GeH$_4$ on amorphous Al$_2$O$_3$ with 7.2 OH/nm², non-dissociative adsorption, θ = 0.90 nm⁻² by rev-vdW-DF2//r²SCAN+rVV10 (remark: not checked against measurements; one small patch, and a learned potential made the glass; the surface is metastable, as it has a lower form) → adsorbate binding energy E$_b$ (more negative = stronger binding) -0.33 eV
SiF$_4$ adsorbed on Ir(211) with an Si precoverage of 16.4 nm⁻², supercell area of 1.09 nm² by RPBE//rev-vdW-DF2 (remark: the same calculation in rev-vdW-DF2 missed its lab check on clean surfaces; the surface itself rearranges; the layer rearranges into a lower form than its reference; the layer is metastable) → adsorption energy ΔE$_{ads}$ (exothermic negative) 0.01 eV, shift in adsorption energy vs. the clean surface (positive if weaker) -0.12 eV
NbF$_4$ adsorbed on the Si-terminated NbSi$_2$(10$\bar{1}$2) surface by rev-vdW-DF2 (remark: this method missed its lab check; some starts fell apart, so it may be short-lived) → adsorption energy ΔE$_{ads}$ (exothermic negative) -2.17 eV, reaction energy of formation from solid niobium, gaseous HF and gaseous H$_2$ -4.86 eV
SiH3(NiPr2) adsorbed on β-Si3N4(0001) with 6.0 OH and 6.0 NH per nm², coverage 0.67 per nm², intact by RPBE-D3//r²SCAN+rVV10 (remark: not checked against measurements; the surface is metastable, as it has a lower form) → adsorbate binding energy E$_b$ (more negative = stronger binding) -0.69 eV
MoCl$_5$ adsorbed on the clean, buckled-dimer Si(100)-p(2×2) surface, non-dissociative adsorption, θ = 0.85 nm⁻² by r²SCAN+rVV10 (remark: this method missed its lab check; at best metastable, as a reacted form is lower in r2SCAN+rVV10) → adsorbate binding energy E$_b$ (more negative = stronger binding) -4.56 eV
AlCl3 on fluorinated monoclinic ZrO2(001) with F_br at 7.5 nm⁻², coverage 0.93 × 10¹⁴ cm⁻², molecular state by HSE06-D3//r²SCAN+rVV10 (remark: not checked against measurements; counts from the monomer, though the vapour can be largely dimers) → adsorbate binding energy E$_b$ (more negative = stronger binding) -2.45 eV
AlMe2Cl adsorbed on α-cristobalite SiO2(101) with 2.4 OSiMe3 and 2.4 OH per nm², non-dissociative adsorption, θ = 0.61 nm⁻² by r²SCAN+rVV10 (remark: not checked against measurements; distant slab atoms move, so it may depend on the cell's size; one of several forms of this termination; counts from the monomer, though the vapour can be largely dimers) → adsorbate binding energy E$_b$ (more negative = stronger binding) -1.22 eV
SiH$_2$Cl$_2$ on CsCl-structured RuSi(110), mixed Ru/Si termination by r²SCAN+rVV10//rev-vdW-DF2 (remark: the same calculation in rev-vdW-DF2 missed its lab check; some starts fell apart, so it may be short-lived) → adsorption energy ΔE$_{ads}$ (exothermic negative) -1.89 eV, formation energy relative to HCl(g), SiH$_4$(g) and H$_2$(g) -3.56 eV